Simulation summary

1. the reaction Al(C2H5)3Cl* → Al(C2H5)2Cl* + C2H5* on Al/Cu-terminated θ-CuAl2(101): harmonic transition-state theory on rev-vdW-DF2 (remark: this method missed its lab check on barriers; an earlier saddle may be higher; only an estimate, as no saddle converged) log10 of the forward rate constant in s⁻¹ at 200 °C 10.7, log10 of the forward rate constant in s⁻¹ at 300 °C 11.0, log10 of the forward rate constant in s⁻¹ at 400 °C 11.3, log10 k_b (s⁻¹ per site, unit coverages) at 300 °C 3.7
2. cyclo[CH₂CH₂CH₂CH₂CH₂CH]_ads → cyclo[CH₂CH₂CH₂CH₂CHCH]_ads + H_ads at the rhodium (100) surface: harmonic transition-state theory on rev-vdW-DF2 (remark: this method missed its lab check on barriers) log10 of the forward rate constant in s⁻¹ at 200 °C 10.7, log10 of the forward rate constant in s⁻¹ at 300 °C 11.0, log10 of the forward rate constant in s⁻¹ at 400 °C 11.3, log10 k_b (s⁻¹ per site, unit coverages) at 300 °C 6.5
3. the reaction H2* → 2 H* on Ir(111) precovered with 7.8 NH per nm², 1.03 nm² cell: harmonic transition-state theory on RPBE//rev-vdW-DF2 (remark: the layer rearranges into a lower form than its reference; the layer has a lower arrangement that the search missed; the barrier may be too high, as the path starts above the reactants' lowest state; counts from the reactant's rearranged layer; the top may be too high, as its layer is in a higher form than the reactant's; the saddle is mainly another motion than the bond's breaking) log10 of the forward rate constant in s⁻¹ at 200 °C 6.4, log10 of the forward rate constant in s⁻¹ at 300 °C 7.5, log10 of the forward rate constant in s⁻¹ at 400 °C 8.2
4. surface step C₂H₅* → CH₃* + CH₂* on Al-terminated ZrAl₃(110) with the D0₂₃ structure: harmonic transition-state theory on RPBE//rev-vdW-DF2 log10 of the forward rate constant in s⁻¹ at 200 °C -5.5, log10 of the forward rate constant in s⁻¹ at 300 °C -2.2, log10 of the forward rate constant in s⁻¹ at 400 °C 0.1, log10 k_b (s⁻¹ per site, unit coverages) at 300 °C -5.4